HfZrTi2O8 in #82
functional: GGA-PBE
a: 4.987 Å
lattice parameter c: 10.53 Å
theoretical density: 6.258 g/cm³
average nearest-neighbor distance: 1.908 Å
minimum first-shell distance around O: 1.858 Å
longest center-to-vertex distance in the O coordination polyhedron: 1.860 Å

AuPb4 in Ccce
functional: GGA-PBEsol
a: 6.902 Å
unit cell dimension b: 12.07 Å
lattice parameter c: 6.775 Å
theoretical density: 12.07 g/cm³
average nearest-neighbor distance: 2.936 Å
minimum first-shell distance around Pb: 2.936 Å